DFT results

Q: What does r2SCAN+rVV10 give for the ligand transfer F* + AlCl(CH3)2 → Cl* + AlF(CH3)2, which hands Cl to a top Sn atom (originally bonded to 6 F) on SnF4(001) (1.65 nm^2 surface supercell)?
A: The interatomic Cl-Sn distance in the activated complex (bond made by the reaction) is 2.31 angstrom, the interatomic Al-F distance in the activated complex (bond made by the reaction) is 2.33 angstrom, the Al-Cl separation at the saddle point (bond broken in the reaction) is 2.78 angstrom, the F-Sn separation at the saddle point (bond broken in the reaction) is 2.26 angstrom and the lower bound on the magnitude of the transition-state imaginary frequency is 123 cm^-1.

Q: What does hybrid DFT (HSE06) give for a C vacancy with added H near the interface of nitrided SiO2 on the polar faces of 4H-SiC (4H-SiC (0001) Si-face/SiO2 after nitridation, interface 1, 3.8 Å into the 4H-SiC) (remark: one site in one model; the passivant doesn't stay bonded at the defect; the defect moves or rebonds away from this site)?
A: The total spin magnetization in charge state -2 is 1 Bohr magnetons, the closest-neighbor bond length of the H atom, to C, charge state -2 is 1.096 angstrom, the atomic charge of H in the intrinsic atomic orbital basis, charge state -2 is 0.20 e and the Hirshfeld spin population of the most spin-polarized atom, Si, charge state -2 is 0.29 Bohr magnetons.

Task: estimate the hybrid DFT (HSE06) result for the Al–vacancy complex (AlZn–VZn) in monoclinic indium gallium zinc oxide (InGaZnO4) (P2/m, No. 10) (cation-ordered structure, total magnetic moment 1 μB for q = 0 and 0 μB for q = -1) (remark: one charge is never the lowest (negative U); such energies were too low in their lab check).
Answer: Eem^vert (e⁻ capture, initial q = 0) 0.77 eV, vertical optical transition energy for electron ionization at q = -1 3.01 eV and vertical excitation energy from the VBM to the defect level, initial charge state 0 2.25 eV

Q: What does DFT (r2SCAN) give for C-site B (BC) in 4H-carborundum (at a cubic (k) C lattice site, total spin moment 1 μB in the 0 charge state and 0 μB in the -1 charge state) (remark: the carrier changes its orbital on the way; such barriers missed their lab check, and real ones can be far lower)?
A: The classical electron capture barrier at charge 0 from the configuration coordinate diagram is 2.04 eV.

Q: What does r2SCAN+rVV10 give for wurtzite BeO containing 8.33 at.% zinc relative to total cations (stress-free, one Be44Zn4O48 SQS, most favourable unconstrained ferroelectric reversal path identified in a cell of 48 f.u.) (remark: not checked against measurements)?
A: The ferroelectric switching energy barrier is 54.2 meV per formula unit.

Q: What does r2SCAN+rVV10 give for a bilayer of GaSe-type Ga2SeTe (Se-Ga-Ga-Te from the bottom) in AbbA CaaC stacking (sites labeled bottom to top, uppercase for anions and lowercase for cations)?
A: The interlayer distance between facing atomic planes is 3.449 angstrom, the rigid-layer shear mode frequency is 11.7 cm^-1 and the layer-breathing mode (LBM) frequency for rigid layers is 22.3 cm^-1.

Task: estimate the DFT (r2SCAN) result for In migration by the interstitial mechanism in zinc-blende GaP (F-43m) (path: the lowest for long-range travel, charge +1) (remark: a rival form or path lies close; not checked against measurements).
Answer: diffusion barrier at -1.5% volume change under isotropic (hydrostatic) strain 1.194 eV, diffusion barrier at +1.5% volume change under isotropic (hydrostatic) strain 1.201 eV, diffusion barrier with -2% equibiaxial strain applied in the (001) plane (most favourable orientation) 1.162 eV, diffusion barrier with +2% equibiaxial strain applied in the (001) plane (most favourable orientation) 1.198 eV, minimum hopping barrier among orientations at ε = -1% under uniaxial stress σ ∥ [110] 1.157 eV and minimum hopping barrier among orientations at ε = +1% under uniaxial stress σ ∥ [110] 1.160 eV

Q: What does PBEsol on HSE06 geometries give for F on O's site next to La on Zr's site in HfZrO4 (Pc) (polar orthorhombic phase, Hf and Zr in alternate (001) planes, charge +1, spin 1/2, on the O site with 2 Hf and 1 Zr at a mean 2.11 Å, about C1 symmetry, nucleus: O with 1 O at 2.07 Å, 2 Hf at 2.20 to 2.33 Å and 2 Zr at 2.21 to 2.26 Å, 2.07 Å from the atom with the most spin) (remark: a lower, rearranged state exists)?
A: The Fermi contact hyperfine coupling a_iso of ¹⁷O is -48.7 MHz, the electron–nuclear dipolar coupling constant T for ¹⁷O (A∥ = A_iso + 2T) is -56.6 MHz, the ¹⁷O quadrupolar coupling constant CQ is -5.28 MHz and the integrated spin magnetization in the atom's Voronoi volume is 0.358 electrons.